First-principles data

Sr2Ni12P7 (P-6) | DFT-r2SCAN | Sr 4d PDOS at EF (states/eV/Sr atom): 0.43 | Ni 3d PDOS at EF (states/eV/Ni atom): 0.81 | P 3p PDOS at EF (states/eV/P atom): 0.46